First-principles data

transition-state theory on rev-vdW-DF2//r2SCAN+rVV10 gives the reaction O-SbI2* + H2O → O-SbI(OH)* + HI (co-reactant's ligand exchange; following O-H* + SbI3 → O-SbI2* + HI; the grafted Sb is bonded to one O of the surface) on OH-terminated α-cristobalite SiO₂(101), 4.9 single SiOH/nm² (lateral cell area of 1.63 nm²) (remark: r2SCAN+rVV10 missed its lab check on barriers; a lower path may exist; the products lie above the transition state) a log rate (base 10, s⁻¹ per free site) with the gas at 1 Torr as the initial state, at 100 °C of -2.8, a log rate (base 10, s⁻¹ per free site) with the gas at 1 Torr as the initial state, at 200 °C of -2.0, a log rate (base 10, s⁻¹ per free site) with the gas at 1 Torr as the initial state, at 300 °C of -1.4, a log rate (base 10, s⁻¹ per free site) with the gas at 1 Torr as the initial state, at 400 °C of -1.0, a log10(k/s⁻¹) from the adsorbed state at 100 °C of -0.3 and a log10(k/s⁻¹) from the adsorbed state at 200 °C of 2.2.
transition-state theory on RPBE//r2SCAN+rVV10 predicts that the reaction SiF4(g) → SiF3* + F* (dissociative adsorption) at the two atoms of one dimer (bare Ge and bare Ge) on otherwise H-covered Ge(001)-2×1 (2.56 nm² cell) (remark: r2SCAN+rVV10 missed its lab check on barriers) has a log rate (base 10, s⁻¹ per free site) with the gas at 1 Torr as the initial state, at 300 °C of -7.1, a log rate (base 10, s⁻¹ per free site) with the gas at 1 Torr as the initial state, at 400 °C of -5.8 and a log rate (base 10, s⁻¹ per free site) with the gas at 1 Torr as the initial state, at 500 °C of -4.7.
transition-state theory on HSE06-D3(BJ)//r2SCAN+rVV10 with a CCSD(T) cluster correction predicts that the reaction CH3(g) + H* → CH4(g) (abstraction by a radical) at a surface Si atom on H-passivated Si(111) (lateral cell area of 1.15 nm²) (remark: r2SCAN+rVV10 missed its lab check on barriers) has a log rate (base 10, s⁻¹ per free site) with the gas at 1 Torr as the initial state, at 400 °C of 3.2, a log rate (base 10, s⁻¹ per free site) with the gas at 1 Torr as the initial state, at 600 °C of 3.5, a log rate (base 10, s⁻¹ per free site) with the gas at 1 Torr as the initial state, at 800 °C of 3.7 and a log rate (base 10, s⁻¹ per free site) with the gas at 1 Torr as the initial state, at 1000 °C of 3.9.
transition-state theory on rev-vdW-DF2//r2SCAN+rVV10 predicts that the etch step *AsH + HI(g) → I (on 2 Ga) + *AsH-H (HI splitting its H-I bond) on GaAs(100)-(2×2), ending in As dimers with one H each (1.28 nm² cell) (remark: not checked against measurements) has a lg(r/s⁻¹) per free surface site at 25 °C, starting from the gas at a pressure of 1 Torr of -0.4, a lg(r/s⁻¹) per free surface site at 250 °C, starting from the gas at a pressure of 1 Torr of 1.0, a lg(r/s⁻¹) per free surface site at 600 °C, starting from the gas at a pressure of 1 Torr of 1.8, a log10(k/s⁻¹) from the adsorbed state at 25 °C of 4.4, a log10(k/s⁻¹) from the adsorbed state at 250 °C of 8.0 and a log10(k/s⁻¹) from the adsorbed state at 600 °C of 9.9.